First-principles data

According to r²SCAN, TiNbAu (P4/nmm) has a bulk modulus B of 160 GPa.
According to r²SCAN, ordered Zr1.5Ti0.5Cu (P4/mmm) has an ε″ (interband, 3 eV) of 13 and an ε″ (interband, 5 eV) of 9.4.
At the r²SCAN level, tin-119 Mössbauer spectra of Y2Co2AlSn3 (Cm) shows a ⟨δ⟩ relative to CaSnO3 or SnO2 of 1.68 mm/s.
At the r²SCAN level, La8Pd4O21 (P6_3cm) shows an O 2p PDOS per atom integrated over occupied states of 4.7 and a barycentre of the filled part of the O 2p band referenced to the Fermi energy of -2.10 eV.
At the r2SCAN+rVV10 shifted to the HSE06 gap level, C12H13N3O6 (P2_1) shows a refractive index at 589 nm in a direction 38° from the a axis of 1.73, a refractive index for 589 nm light polarised parallel to the b-axis of 1.78 and a 589 nm refractive index for polarization 51° off the c-axis of 2.04.
According to r²SCAN, Chevrel-phase MgMo3Se4 (P-1) has a me* (DOS) of 4.0 m_e, an effective conduction band density of states (300 K) of 2e+20 cm^-3, a ΔE to next CB of 0.03 eV, an effective mass (holes) of 2.0 m_e, a hole DOS effective mass of 3.7 m_e and a valence band effective density of states Nv at 300 K of 1.8e+20 cm^-3.
According to r2SCAN+rVV10, C7H14INaO6 (C222_1) has a hull distance of 199 meV per atom, an E_coh per atom of 4.26 eV atom⁻¹, a crystal density of 1.94 g/cm³ and a heat of formation with spin-orbit effects included of -0.587 eV atom⁻¹.
According to r²SCAN, CmTiO4 (P2/c) has a N(EF) of 0.34 per eV per atom.
At the r²SCAN level, Ca5SiO4(PO4)2 (P212121) shows a formation enthalpy of -3.22 eV atom⁻¹.
At the r²SCAN level, ScMn6In6 (Immm) shows a formation enthalpy of -0.13 eV atom⁻¹.
According to r²SCAN, Cu2AgAu (Cm) has a ratio of absorption cross-section to particle volume for a small sphere suspended in water at wavelengths of 400 to 700 nm of 30 μm²/μm³ and a ratio of absorption cross-section to particle volume for a small sphere suspended in water at wavelengths of 700 to 1350 nm of 1.4 μm²/μm³.
According to r2SCAN+U, CeAm2O4 (Pbam) has a volume per atom of 16.1 Å^3/atom.
At the r²SCAN level, Ag2Au2Sb (P4/mbm) shows a D(EF) with spin-orbit interaction of 0.33 per eV per atom.
According to r²SCAN, YBiIrO6 (P-31c) has an asymptotic Curie temperature of -309 K.
According to r²SCAN, YNiGeSi (Cmcm) (remark: metallic, and in good metals electrons carry most of the heat) has a K/μ of 1.96, a longitudinal elastic wave velocity (vl) of 5.72 km s⁻¹, a S-wave velocity VS of 3.15 km s⁻¹, a mean acoustic wave velocity of 3.51 km s⁻¹, a Debye temperature θD of 409 K and a glass limit of κ_lat of 1.0 W m-1 K-1.
At the r²SCAN level, TaVWMo3 (P2_1/m) shows a mean net atomic charge of Ta from Bader analysis of 0.27 e, a mean net atomic charge of V from Bader analysis of 0.64 e, a mean net atomic charge of W from Bader analysis of -0.30 e and a mean net atomic charge of Mo from Bader analysis of -0.20 e.